First-principles data

monoclinic Ga2Sc2Sr3BaO10 in P21 / r²SCAN / bulk modulus K 119 GPa
Mg4Zr15O34 in P-1, temperature: 300 / Boltzmann equation in PET-MAD, on a structure that the potential relaxed and DFT didn't / coherence (tunnelling) conductivity normalised to total κL at 300 K (BTE, MLIP force constants) 66.88 % / τ_4ph⁻¹/τ_tot⁻¹ for heat-carrying phonons at T = 300 K (machine-learned potential, Boltzmann equation) 7.4 % / cutoff MFP giving half of the total lattice thermal conductivity at 300 K by the BTE with a machine-learned force field 1.6 nm / a-axis lattice thermal conductivity at 300 K (BTE, machine-learned potential) 1.67 W m-1 K-1 / κph,b (300 K, MLIP + BTE) 1.62 W m-1 K-1 / lattice contribution to the c-axis thermal conductivity at 300 K from Boltzmann transport theory with a machine learning potential (MLP) 1.65 W m-1 K-1
tetragonal V3TiO in P4/nmm, compare: mixture / PBEsol / V0 (PBEsol) 11.58 Å³ per atom / formation energy calculated with the PBEsol functional -1.079 eV/atom / maximum local magnetic moment (PBEsol) 0.00 μB
Ruddlesden-Popper Ba2SnO4 in I4/mmm / HSE06 / calculated energy gap 4.37 eV